DFT results

According to HSE06, a complex of carbon replacing boron and carbon replacing boron in boron nitride (BN) in F-43m, cubic (charge +1, spin 1/2, about Cs symmetry, nucleus: B with 4 N at 1.55 to 1.57 Å, 2.35 Å from the atom with the most spin, mean of 2 alike) has a quadrupole coupling eQVzz/h of ¹¹B of 0.40 MHz, a field-gradient asymmetry η of 0.39, a net spin on the atom (in its Voronoi cell) of 0.020 electrons, a net s spin on the atom (in its PAW sphere) of 0.004 electrons and a net p spin on the atom (in its PAW sphere) of 0.007 electrons.